Simulation summary

1. β-Si3N4(0001) surface with 6.0 OH and 6.0 NH groups per nm², C atom (bonded to 2 H, C and Ga; one of 3 alike) of intact adsorbed GaEt3, coverage 0.67 × 10¹⁴ cm⁻²: HSE06 ΔSCF on r2SCAN+rVV10 geometries (remark: its lab check passed, but had no case like this; the surface is metastable, as it has a lower form) C 1s binding energy (referenced to the vacuum level of the adsorbate-free surface, calibrated to one measured line) 288.63 eV
2. NH2/NH3-terminated AlN(0001) (3:1, one adsorbate on each top Al atom), surface N atom (bonded to 2 H, N and Al; donating an H bond to N; 0.2 Å below the adsorbate-free surface's top heavy atom; one of 2 alike) beside reacted ClF3 (split into ClF2 (with no bond to the surface) and F (on H)), coverage 1.00 × 10¹⁴ cm⁻²: HSE06 ΔSCF on r2SCAN+rVV10 geometries (remark: its lab check passed, but had no case like this; the slab has an unscreened polarization field; the slab's own field lowers the top's lines by roughly 0.55 eV against the substrate's; other products may be lower) N 1s binding energy (referenced to the vacuum level of the adsorbate-free surface, calibrated to one measured line) 403.60 eV, N 1s core-level shift with respect to the substrate line 2.84 eV
3. amorphous InGaZnO_x (In/Ga/Zn molar ratio 10/1/1), In atom (neighbours O at 2.15, 2.18, 2.20 and 2.33 Å; H at 1.74 Å; nearest metal Zn at 3.33 Å; 1.74 Å from the defect) at interstitial H (charge -1; as H on metal; nearest metals In at 1.7 Å, Zn at 2.2 Å, Ga at 3.0 Å, In at 3.1 Å and In at 3.5 Å): LAK ΔSCF on r2SCAN geometries (remark: not checked against measurements; a learned potential made the glass; usually not the lowest form at this charge; includes a lasting rearrangement of the glass; without the cell's charged background, about 0.2 eV higher per unit of positive charge) core-electron binding energy shift ΔCEBE of In 3d from the In mean in the defect-free film 0.33 eV
4. Ge(100)-(2×1), with one Cl on each dimer atom, recoil ejection of Cl from the surface, kick 25° from the outward normal at a random open azimuth to the Cl atom, which has 1 Cl-Ge bond to the surface and is outermost, 1.28 nm² cell at 0 K, one trajectory after a recoil of 4.607 eV: r2SCAN molecular dynamics potential energy change at 12.36 fs 0.84 eV, potential energy change at 27.53 fs 1.95 eV, potential energy change at 46.31 fs 2.77 eV, potential energy change at 73.13 fs 3.31 eV, potential energy change at 108.07 fs 3.47 eV
5. added titanium atom in amorphous SiOₓ at x = 1.5, q = 0, average of the lowest-energy sites of the cells: r²SCAN (remark: this method missed its lab check; the glass is a bond-switching model) d_min(Ti–X), X = any neighbouring atom 1.86 Å
6. aqueous cleavage of the Si-H bond of SiH(NH2)2-H (a cluster model of hydrogen-rich nitride or polysilazane) by F⁻, 3 additional explicit water molecules, 1 M etchant, associative mechanism: LC-ωPBE-D3(BJ)/SMD//B3LYP-D4 (remark: this method missed its lab check) free energy of the pre-reaction complex with respect to the isolated reactants at 25 °C 33.9 kJ mol⁻¹, G(TS1) − ΣG(isolated reactants) at 25 °C (Si–O bond formation and 2 H transfers) 84.6 kJ mol⁻¹, free energy of intermediate 1 (adduct) at 25 °C with respect to the separated reactants 10.9 kJ mol⁻¹, ΔG(separated reactants → transition state 2) for forming the Si–F bond at 25 °C 66.1 kJ mol⁻¹, Gibbs free energy change from the separated reactants to the second intermediate, an adduct, at 25 °C 40.3 kJ mol⁻¹, ΔG‡ for Si-H bond cleavage via TS3 measured from the separated reactants at 25 °C 87.2 kJ mol⁻¹
7. complex of Sb(N(CH3)2)2I with HN(CH3)2 formed in the gas-phase protolysis of Sb(N(CH3)2)3 by HI, spin-zero state: PW6B95-D3(BJ)//ωB97X-D3(BJ) (remark: not checked against measurements) relative enthalpy ΔH at 298 K (isolated reactants taken as zero) -136.0 kJ mol⁻¹
8. non-crystalline Ga-Zn oxide of metal composition Ga:Zn = 2:1, Ga atom (bonded to 4 O; 3.59 Å from the defect) at an O vacancy (charge +2; the missing O was bonded to 2 Ga and 1 Zn; nearest metals Zn at 1.8 Å, Ga at 2.1 Å, Ga at 2.6 Å, Zn at 3.0 Å and Ga at 3.3 Å): HSE06 on r2SCAN geometries (remark: such values missed their lab check; a learned potential made the glass) ⁷¹Ga quadrupole coupling constant (C_Q) -20.8 MHz
9. one F atom on suspended monolayer hexagonal BN with a tetravacancy of one N and its three bonded neighbours, at the landing position: r2SCAN+rVV10 (remark: bonds of the sheet break open) distance d from the membrane midplane 1.14 Å, Bader charge on F -0.84 e, μ_F (PAW sphere) 0.00 μ_B, shortest distance between the guest F and the B atoms of the sheet 1.35 Å, maximum atomic displacement in the sheet 1.28 Å, total spin magnetic moment 1 μ_B
10. CH3CHCH3 adsorbed on Al/Cu-terminated θ-CuAl2(101): rev-vdW-DF2 (remark: this method missed its lab check) ΔEf [CH4(g)/H2(g) reference] 1.52 eV
11. non-crystalline In-Ga oxide of metal composition In:Ga = 1:1, Ga atom (bonded to 5 O; to 4 O without the defect; 2.49 Å from the defect) at interstitial H (charge +1; as a hydroxyl; nearest metals Ga at 2.5 Å, In at 2.6 Å, Ga at 2.6 Å, Ga at 2.7 Å and In at 2.8 Å): r²SCAN (remark: not checked against measurements; a learned potential made the glass; includes a lasting rearrangement of the glass; without the cell's charged background, about 0.2 eV higher per unit of positive charge; with the core hole its sign may differ) initial-state Ga 1s core-level binding energy shift relative to the Ga average in the defect-free film -0.07 eV, defect-induced initial-state shift in the Ga 1s binding energy of the same atom -0.06 eV
12. zinc-blende AlAs, V(Al)–H(i) center, trigonal C_3v center, charge q = -2: r²SCAN H–As bond length at the defect (64-site supercell, single k-point) 1.510 Å, total spin magnetic moment 0 μ_B